Computed values

MgHg10TcTe4S8 [P1] by r2SCAN+rVV10 → crystallographic density D_x 7.18 g/cm^3, decomposition energy (negative if stable) 173 meV per atom, cohesive energy 2.32 eV atom⁻¹, total DOS at the Fermi energy 0.02 per eV per atom
CaMgS2 [R-3m] by r2SCAN+rVV10 → crystallographic density D_x 2.67 g/cm^3, decomposition energy (negative if stable) 28 meV per atom, cohesive energy 4.61 eV atom⁻¹
Sc6Ti10C15 [Im-3m] by DFT-r2SCAN → crystallographic density D_x 4.39 g/cm^3, decomposition energy (negative if stable) 95 meV per atom, cohesive energy 6.73 eV atom⁻¹, total DOS at the Fermi energy 0.32 per eV per atom
CsSn7Se8S6 [R-3] by r2SCAN+rVV10 → crystallographic density D_x 4.12 g/cm^3, decomposition energy (negative if stable) 25 meV per atom, cohesive energy 3.50 eV atom⁻¹, total DOS at the Fermi energy 0.24 per eV per atom
ZrSiO [P4/nmm] by DFT-PBEsol → crystallographic density D_x 5.76 g/cm^3, decomposition energy (negative if stable) 252 meV per atom, total DOS at the Fermi energy 0.21 per eV per atom
La2MgSi2 [Cmmm] by DFT-r2SCAN → crystallographic density D_x 4.59 g/cm^3, decomposition energy (negative if stable) 78 meV per atom, cohesive energy 4.43 eV atom⁻¹, total DOS at the Fermi energy 0.42 per eV per atom
Hg2GaSn [I-42d] by r2SCAN+rVV10 → crystallographic density D_x 10.32 g/cm^3, decomposition energy (negative if stable) 108 meV per atom, cohesive energy 1.89 eV atom⁻¹, total DOS at the Fermi energy 0.45 per eV per atom
Al15Ti8NbO40 [Pm], without spin polarization by DFT-HSE06 → crystallographic density D_x 3.85 g/cm^3
ScZr5N8 [C2/m] by DFT-r2SCAN → crystallographic density D_x 5.38 g/cm^3, decomposition energy (negative if stable) 144 meV per atom, cohesive energy 6.73 eV atom⁻¹, total DOS at the Fermi energy 0.35 per eV per atom
graphite fluoride (CF) [P-3m1] by r2SCAN+rVV10 → crystallographic density D_x 3.20 g/cm^3, decomposition energy (negative if stable) 311 meV per atom, cohesive energy 5.26 eV atom⁻¹ [expt.: CF (phase not stated): density = 2.7 g/cm³]
Li5ZnNbN4 [Pmmn] by DFT-r2SCAN → crystallographic density D_x 3.69 g/cm^3, decomposition energy (negative if stable) -47 meV per atom, cohesive energy 4.02 eV atom⁻¹
Ba2NiO4 [I4/mmm] by DFT-r2SCAN → crystallographic density D_x 6.48 g/cm^3, decomposition energy (negative if stable) 100 meV per atom, cohesive energy 4.96 eV atom⁻¹, total DOS at the Fermi energy 0.65 per eV per atom
BiAlO3 [Pcca] by DFT-r2SCAN → crystallographic density D_x 7.07 g/cm^3, decomposition energy (negative if stable) 46 meV per atom, cohesive energy 5.15 eV atom⁻¹ [expt.: BiAlO3 (perovskite, R3c): density = 8.201 g/cm³ (from unit-cell volume)]
Mg2Sc4Te7Se [R3m], without spin polarization by r2SCAN+rVV10 → crystallographic density D_x 4.68 g/cm^3, cohesive energy 4.26 eV atom⁻¹
SiO2 (silicon(IV) oxide) [P2/m] by r2SCAN+rVV10 → crystallographic density D_x 2.26 g/cm^3, decomposition energy (negative if stable) 38 meV per atom, cohesive energy 6.52 eV atom⁻¹ [expt.: SiO2 (phase not stated): density = 2.65 g/cm³ (crystalline), cohesive energy = 6.41 eV per atom]
TaIrSn [P4_2/mmc] by DFT-r2SCAN → crystallographic density D_x 13.68 g/cm^3, cohesive energy 6.65 eV atom⁻¹
BaZr2Ir3Al3 [P4/nmm] by DFT-r2SCAN → crystallographic density D_x 8.91 g/cm^3, cohesive energy 5.77 eV atom⁻¹, total DOS at the Fermi energy 0.726 per eV per atom
TcAlGe [C2/c] by DFT-r2SCAN → crystallographic density D_x 7.71 g/cm^3, cohesive energy 4.95 eV atom⁻¹
MgZnS2 [P3m1] by DFT-r2SCAN → crystallographic density D_x 3.31 g/cm^3, decomposition energy (negative if stable) 99 meV per atom, cohesive energy 3.49 eV atom⁻¹
CuCoO2 delafossite, without spin polarization by r2SCAN+U → crystallographic density D_x 6.51 g/cm^3
TiNbTc [P3m1] by DFT-r2SCAN → crystallographic density D_x 8.22 g/cm^3, decomposition energy (negative if stable) 85 meV per atom, cohesive energy 6.08 eV atom⁻¹, total DOS at the Fermi energy 0.99 per eV per atom
PbLa3Sb4Se4S8 [Pm] by r2SCAN+rVV10 → crystallographic density D_x 5.62 g/cm^3, decomposition energy (negative if stable) 73 meV per atom, cohesive energy 4.23 eV atom⁻¹, total DOS at the Fermi energy 0.17 per eV per atom
Ni16CuSn3GePTeSe [I4mm] by DFT-r2SCAN → crystallographic density D_x 8.86 g/cm^3, decomposition energy (negative if stable) 23 meV per atom, cohesive energy 4.40 eV atom⁻¹, total DOS at the Fermi energy 0.43 per eV per atom
L12 hafnium trialuminide by DFT-r2SCAN → crystallographic density D_x 6.43 g/cm^3, decomposition energy (negative if stable) 30 meV per atom, cohesive energy 4.69 eV atom⁻¹, total DOS at the Fermi energy 0.41 per eV per atom [expt.: HfAl3 (I4/mmm): density = 6.31 g/cm³ (X-ray)]